Cd3O2(SO4) [P-1] / r²SCAN shifted to the HSE06 gap / refractive index for 589 nm light polarised at an angle of 26° to the b-axis: 1.84 / refractive index at 589 nm for light polarized at 20° to a: 1.84 / refractive index n for 589 nm light polarised at 30° to the c axis: 1.86